DFT results

SCAN run on trigonal In3GaSe2S2 (No. 156), +3% equibiaxial strain in (0001) (remark: doubtful: it includes the strain energy of another functional's geometry) finished: strain energy = 15.01 meV/atom
LAK run on NiAs-type nickel selenide, +2% equibiaxial strain in (11-20) finished: mean density of states in a window of roughly ±0.2 eV centred on EF = 0.574 states/eV per atom